Computed values

Crystal; Space group; Case; Functional; Remark; E(+/0) - E_VBM [eV]; E_CBM - E(+/0) [eV]; E(0/-) - E_VBM [eV]; E_CBM - E(0/-) [eV]
zinc-blende ZnS; F-43m; B on Zn's site; DD-RSH-CAM; "a charge may not be stable; this method missed its lab check"; 3.71; 0.39; 3.79; 0.31